Simulation summary

DFT (r2SCAN) run on TaNbO₂N₂ (space group C2/m, No. 12) finished: crystallographic density D_x = 6.84 g cm⁻³, E_hull (compound itself excluded from the hull) = 41 meV per atom, cohesive energy = 6.98 eV/atom
DFT-PBEsol run on zirconium cobalt nitride Zr₄Co₂N (space group Fd3̄m, No. 227) finished: crystallographic density D_x = 7.61 g cm⁻³, E_hull (compound itself excluded from the hull) = 25 meV per atom, N(E_F) = 1.06 per eV per atom
r2SCAN+U run on barium praseodymium nickel oxide BaPr₃Ni₂O₈ (space group Amm2, No. 38) finished: crystallographic density D_x = 7.14 g cm⁻³, E_hull (compound itself excluded from the hull) = 6 meV per atom
DFT-PBEsol run on tantalum cobalt germanide TaCoGe (space group Pnma, No. 62) finished: crystallographic density D_x = 12.69 g cm⁻³, E_hull (compound itself excluded from the hull) = 53 meV per atom, N(E_F) = 0.24 per eV per atom
DFT (r2SCAN) run on intermetallic Cr₃MnGa₂ (space group P4mm, No. 99) finished: crystallographic density D_x = 6.96 g cm⁻³, E_hull (compound itself excluded from the hull) = 40 meV per atom, cohesive energy = 3.32 eV/atom, N(E_F) = 0.54 per eV per atom
DFT (r2SCAN) run on barium gallium nitride Ba₃GaN₃ (space group P6₃/m, No. 176) finished: crystallographic density D_x = 5.43 g cm⁻³, E_hull (compound itself excluded from the hull) = -10 meV per atom, cohesive energy = 4.03 eV/atom
r2SCAN+rVV10 run on zinc beryllium oxide ZnBeO₂ (space group Pna2₁, No. 33) finished: crystallographic density D_x = 4.94 g cm⁻³, E_hull (compound itself excluded from the hull) = 23 meV per atom, cohesive energy = 5.14 eV/atom
DFT (r2SCAN) run on strontium oxide SrO₃ (space group Aea2, No. 41) finished: crystallographic density D_x = 3.95 g cm⁻³, E_hull (compound itself excluded from the hull) = 71 meV per atom, cohesive energy = 4.09 eV/atom
r2SCAN+rVV10 run on Ca₃As₂P (space group P6̄2m, No. 189) finished: crystallographic density D_x = 3.30 g cm⁻³, E_hull (compound itself excluded from the hull) = -2 meV per atom, cohesive energy = 4.02 eV/atom
DFT (r2SCAN) run on strontium beryllium oxide Sr₂BeO₃ (space group Cmce, No. 64) finished: crystallographic density D_x = 4.85 g cm⁻³, E_hull (compound itself excluded from the hull) = 16 meV per atom, cohesive energy = 5.61 eV/atom
DFT (r2SCAN) run on intermetallic Zr₅GaSn₃ (space group P6₃/mcm, No. 193) finished: crystallographic density D_x = 7.58 g cm⁻³, E_hull (compound itself excluded from the hull) = -62 meV per atom, cohesive energy = 5.27 eV/atom, N(E_F) = 0.63 per eV per atom
DFT (r2SCAN) run on intermetallic La₂Al₂Pb₃ (space group C2/m, No. 12) finished: crystallographic density D_x = 7.78 g cm⁻³, E_hull (compound itself excluded from the hull) = 132 meV per atom, cohesive energy = 3.80 eV/atom, N(E_F) = 0.48 per eV per atom